4H-SiC in P63mc, P on C's site next to vanadium (V, which isn't a vacancy) on Si's site, 4H polytype, charge 0, spin 1, on the quasi-cubic site of C and the quasi-cubic site of Si, about C3v symmetry, nucleus: Si with 3 C at 1.86 to 1.88 Å and 1 P at 2.15 Å, 3.72 Å from the atom with the most spin, mean of 3 alike by r2SCAN on HSE06 geometries (remark: the isotropic part lacks core polarization) -> isotropic hyperfine constant a(²⁹Si) -12.8 MHz, anisotropic part b of the silicon-29 hyperfine interaction (where A∥ = a + 2b) -1.09 MHz
diamond cubic silicon, Se–Zn complex (Se<sub>Si</sub>–Zn<sub>Si</sub>), charge +1, spin 1/2, about Cs symmetry, nucleus: Si with 4 Si at 2.35 to 2.37 Å, 2.35 Å from the atom with the most spin, mean of 2 alike by DD-PBE0 on HSE06 geometries (remark: probably depends on the cell's size; the isotropic part lacks core polarization) -> isotropic hyperfine constant a(²⁹Si) -4.37 MHz, anisotropic part b of the silicon-29 hyperfine interaction (where A∥ = a + 2b) -4.54 MHz